Calculated properties

trigonal Sn₃SSe₃Te₂ (P3m1, No. 156)
functional: HSE06+D3(BJ)
remark: doubtful: the average over energy may be far from the value at the Fermi level itself, and can even change the other way
density of states within about 0.2 eV of the Fermi energy: 0.100 states/eV per atom

ZrAu (Cmcm), on the lattice of ZrRh
functional: HSE06
density of states within about 0.2 eV of the Fermi energy: 0.664 states/eV per atom
avg. Fermi velocity v_F: 3.141 10⁵ m/s

tetragonal NbNi₂Al (P4/mmm, No. 123), same cell size and shape as NbPd₂Al
functional: WC
density of states within about 0.2 eV of the Fermi energy: 0.870 states/eV per atom
avg. Fermi velocity v_F: 3.527 10⁵ m/s

tetragonal NbAg₃ (P4/nmm, No. 129)
functional: r²SCAN
density of states within about 0.2 eV of the Fermi energy: 0.542 states/eV per atom

tetragonal Ca₂AuAl₇ (P-4m2, No. 115)
functional: r²SCAN
remark: doubtful
density of states within about 0.2 eV of the Fermi energy: 0.170 states/eV per atom

hexagonal Mg₃Pd₂CuGa₃ (P-62m, No. 189)
functional: AM05
density of states within about 0.2 eV of the Fermi energy: 0.363 states/eV per atom

HfWB2 (Amm2)
functional: GGA-PBEsol
density of states within about 0.2 eV of the Fermi energy: 0.171 states/eV per atom
avg. Fermi velocity v_F: 5.126 10⁵ m/s
G_VRH: 207.6 GPa
aggregate Young's modulus Y (VRH): 497.9 GPa
Drude ħω_p (rms average over x, y and z): 3.415 eV
product of resistivity and electron mean free path, averaged over directions: 24.67 10⁻¹⁶ Ω m²

monoclinic Hf₂S₃Te (Pm, No. 6)
functional: BEEF-vdW
density of states within about 0.2 eV of the Fermi energy: 0.067 states/eV per atom

Ni2CuGa (P4/mmm), on the lattice of Pt2CuGa
functional: r2SCAN+rVV10
density of states within about 0.2 eV of the Fermi energy: 0.372 states/eV per atom
highest spin moment of any atom: 0.000 Bohr magnetons

trigonal NbSnPtS₆ (P3m1, No. 156)
functional: HSE06+D3(BJ)
density of states within about 0.2 eV of the Fermi energy: 0.159 states/eV per atom

rhombohedral Nb₅Ta₂ (R-3m, No. 166)
functional: HSE06
density of states within about 0.2 eV of the Fermi energy: 1.176 states/eV per atom

tetragonal Si₂CGe (P-4m2, No. 115), at 5 gigapascals
functional: GGA-PBEsol
density of states within about 0.2 eV of the Fermi energy: 0.224 states/eV per atom
avg. Fermi velocity v_F: 5.679 10⁵ m/s
Drude ħω_p (rms average over x, y and z): 3.909 eV
ω_p (basal plane): 4.334 eV
intraband plasma frequency ω_p (E ∥ c): 2.876 eV
product of resistivity and electron mean free path, averaged over directions: 20.55 10⁻¹⁶ Ω m²

Y2RuPtZn (Imm2)
functional: GGA-PBEsol
density of states within about 0.2 eV of the Fermi energy: 0.530 states/eV per atom
G_VRH: 39.07 GPa
aggregate Young's modulus Y (VRH): 105.7 GPa
ν_VRH: 0.353
polycrystalline longitudinal elastic wave velocity v_l: 4.344 km/s
v_t (polycrystal): 2.069 km/s

tetragonal YCo₂Ge₂ (I4/mmm, No. 139), +1.5% equibiaxial strain in (001)
functional: WC
density of states within about 0.2 eV of the Fermi energy: 0.803 states/eV per atom

Zr2Ti2SnSb (I4mm), on the lattice of Zr2Ti2BiSb
functional: r2SCAN+SOC
density of states within about 0.2 eV of the Fermi energy: 0.795 states/eV per atom

tetragonal BaSr₂Ga (P4mm, No. 99)
functional: MS2
density of states within about 0.2 eV of the Fermi energy: 0.719 states/eV per atom
avg. Fermi velocity v_F: 3.218 10⁵ m/s

cubic HfTiZn₂ (Fm-3m, No. 225)
functional: GGA-PBEsol
density of states within about 0.2 eV of the Fermi energy: 0.333 states/eV per atom
avg. Fermi velocity v_F: 2.948 10⁵ m/s
Drude ħω_p (rms average over x, y and z): 2.001 eV
product of resistivity and electron mean free path, averaged over directions: 44.64 10⁻¹⁶ Ω m²

tetragonal Nb₂TaMo₃ (P4mm, No. 99)
functional: LDA
density of states within about 0.2 eV of the Fermi energy: 0.580 states/eV per atom

rhombohedral BiGa₃Te₆ (R3m, No. 160), same cell size and shape as BiSb₃Te₆
functional: TASK
density of states within about 0.2 eV of the Fermi energy: 0.231 states/eV per atom

Ca3MgCu2 (P4/mmm), -0.5% biaxial strain in the (100) plane
functional: r2SCAN+D3(BJ)
density of states within about 0.2 eV of the Fermi energy: 0.777 states/eV per atom
E_strain: 0.232 meV atom⁻¹
⟨σ_∥⟩ (tension positive): -0.316 GPa

tetragonal Ta₃ZrW₂ (P4/mmm, No. 123), ε = +3% along [001], all other strain components zero
functional: rev-vdW-DF2
density of states within about 0.2 eV of the Fermi energy: 0.983 states/eV per atom

cubic ScZn₃ (Pm-3m, No. 221)
functional: r2SCAN-L
density of states within about 0.2 eV of the Fermi energy: 0.804 states/eV per atom
avg. Fermi velocity v_F: 4.931 10⁵ m/s

hexagonal La₂GaSi₂Ge (P-6m2, No. 187), same cell size and shape as La₂GaAl₂Ge
functional: LDA
density of states within about 0.2 eV of the Fermi energy: 0.647 states/eV per atom

monoclinic Ta₂Ru₂IrCo₃ (C2/m, No. 12)
functional: HISS+SOC
density of states within about 0.2 eV of the Fermi energy: 0.460 states/eV per atom

Zr3TiO (Pm-3m)
functional: GGA-PBEsol
density of states within about 0.2 eV of the Fermi energy: 0.810 states/eV per atom

tetragonal Sc₃PTe₂ (I4/mmm, No. 139), same cell size and shape as In₃PTe₂
functional: GGA-PBEsol
density of states within about 0.2 eV of the Fermi energy: 0.551 states/eV per atom

hexagonal Ta₂P (P-62m, No. 189)
functional: GGA-PBEsol
density of states within about 0.2 eV of the Fermi energy: 0.451 states/eV per atom
G_VRH: 97.80 GPa
aggregate Young's modulus Y (VRH): 258.3 GPa
C11: 346.9 GPa
C12: 202.8 GPa
C13: 173.0 GPa

rhombohedral Sc₂Co₃Ga (R-3m, No. 166), -1% uniaxial deformation along [1-100]
functional: TASK
density of states within about 0.2 eV of the Fermi energy: 1.141 states/eV per atom

PdAlTe4 (C2/m), -2.4% biaxial strain in the (001) plane
functional: GGA-PBEsol
density of states within about 0.2 eV of the Fermi energy: 0.431 states/eV per atom
E_strain: 9.120 meV atom⁻¹
⟨σ_∥⟩ (tension positive): -2.449 GPa

HfSeTe (P3m1)
functional: optB88-vdW
density of states within about 0.2 eV of the Fermi energy: 0.147 states/eV per atom

trigonal VTiSi₂C₄ (P3m1, No. 156)
functional: BLYP
remark: doubtful: the average over energy may be far from the value at the Fermi level itself, and can even change the other way
density of states within about 0.2 eV of the Fermi energy: 0.352 states/eV per atom

monoclinic Lu₃HfPd₄ (Cm, No. 8), -0.8% uniaxial deformation along [001]
functional: MGGAC
density of states within about 0.2 eV of the Fermi energy: 0.538 states/eV per atom